We ran PBEsol on VZnInF$_6$ in P312, No. 149 (alternating spin-up and spin-down (10$\bar{1}$1) planes) and found that its theoretical electronic band gap is 0.0 eV. When SnNd2LaO in P4/mmm (biaxial ε∥ = +2%, (001) plane) is calculated with HSE06, the theoretical electronic band gap is 0.0 eV. We ran HSE06 on Zr$_2$P$_2$Te in Immm, No. 71 and found that its theoretical electronic band gap is 0.0 eV. When RbHg2ScTe4 in I222 (+2.25% shear strain between [010] and [100]) is calculated with HSE06, the theoretical electronic band gap is 2.1 eV. We ran SOGGA on ordered V$_2$In$_{0.5}$Al$_{0.5}$C in P$\bar{6}$m2, No. 187 (at p = 3 GPa) and found that its theoretical electronic band gap is 0.0 eV. We ran r²SCAN on CsRbNbCl4Br2 in I-4m2 (-1.5% uniaxial strain along [001]) and found that its theoretical electronic band gap is 0.0 eV. When CuS$_2$C$_2$O$_6$F$_6$ in P$\bar{1}$, No. 2 is calculated with PBEsol+SOC (remark: doubtful: the gap is so narrow that the bands may be crossed or inverted), the theoretical electronic band gap is 0.1 eV. When ordered FeIr$_2$In$_{0.75}$Ga$_{0.25}$ in Pm$\bar{3}$m, No. 221 is calculated with PBEsol+DMFT, the theoretical electronic band gap is 0.0 eV. When Ni$_{12}$Fe$_3$Mn in P4/mmm, No. 123 (-0.5% [110] uniaxial strain) is calculated with r²SCAN, the theoretical electronic band gap is 0.0 eV. We ran HSE06 on InFeLu$_2$ in P4/mmm, No. 123 (using the Sc$_2$FeIn cell parameters) and found that its theoretical electronic band gap is 0.0 eV. When PtTiVSe$_6$ in P3m1, No. 156 is calculated with LDA, the theoretical electronic band gap is 0.0 eV. We ran r²SCANh on C$_6$H$_{14}$N$_8$NiO$_2$ in P2$_1$/c, No. 14 and found that its theoretical electronic band gap is 2.4 eV.